Calculated properties

Calculations on marcasite-type RuP$_{2}$ (Pnnm) with GGA-PBE (remark: without LO-TO splitting) yield an ω$_{max}$(Γ) of 494 cm-1.
With r²SCAN+D3(BJ), we obtain for Mo$_{3}$SnS$_{8}$ (P-6m2) (+0.5% biaxial strain in the (0001) plane) a total energy per atom referenced to zero strain of 0.695 meV atom⁻¹ and an average in-plane stress (σ$_{xx}$ + σ$_{yy}$)/2 (tensile > 0) of 1.333 GPa.